| compound | space group | case | theory | result |
|---|---|---|---|---|
| tetragonal Mg2ZrIn3 | P4/mmm, #123 | spin-orbit: if heavy | r2SCAN with the coupling to phonons | r2SCAN electronic specific heat coefficient γ, including any spin-orbit correction 14.01 mJ/(mol K²) |
| monoclinic Cu11Mn13O32 | C2/m, #12 | - | r2SCAN+U | average volume per atom 10 Å³ per atom |
| tetragonal ZnBeTe2 | I-42d, #122 | temperature: 300 | Boltzmann equation in PET-MAD, on a structure that the potential relaxed and DFT didn't | coherence (tunnelling) conductivity normalised to total κL at room temperature (BTE, MLIP force constants) 0.77 %; four-phonon scattering fraction for heat-carrying phonons at room temperature (BTE, MLIP) 9.5 %; phonon mean-free-path at a normalised accumulated thermal conductivity of 0.5 at room temperature (Peierls–Boltzmann equation, ML interatomic potential) 289.4 nm; 300 K lattice thermal conductivity (LTC) along a from the Peierls–Boltzmann equation using a machine-learned potential 17.95 W m-1 K-1; κ_lat along the b axis at room temperature from the phonon Boltzmann equation with a machine-learned potential 17.95 W m-1 K-1; c-axis κ_lat at room temperature from Boltzmann transport with a machine-learned force field 16.13 W m-1 K-1 |
| tetragonal ordered Mg0.5Zn0.5S | I-42d, #122 | - | r²SCAN | κph,a (300 K, r2SCAN BTE) 14.42 W m-1 K-1; b-axis κl at room temperature obtained by solving the BTE with the r²SCAN functional 14.42 W m-1 K-1; r2SCAN BTE lattice thermal conductivity along c at room temperature 15.46 W m-1 K-1; mean free path above which phonons carry half of the heat at room temperature (Boltzmann transport, r²SCAN) 214.9 nm; r2SCAN-BTE orientationally averaged lattice thermal conductivity at room temperature in the isotopically pure limit 15.25 W m-1 K-1; 4ph scattering rate Γ_4ph normalised by the total rate for heat-carrying modes at room temperature (BTE with r2SCAN force constants) 8.4 % |